Computed values

Crystal & Space group & Case & Method & Remark & Result \\
\hline
HSbS2 & C2/m & +0.8% biaxial strain in the (010) plane & BEEF-vdW & - & energy relative to the unstrained cell 0.134 meV/atom; mean in-plane stress, positive in tension 0.195 GPa \\
TiPd₂ & I4/mmm & +3% uniaxial deformation along [100] & r²SCAN & doubtful & energy relative to the unstrained cell -5.821 meV/atom \\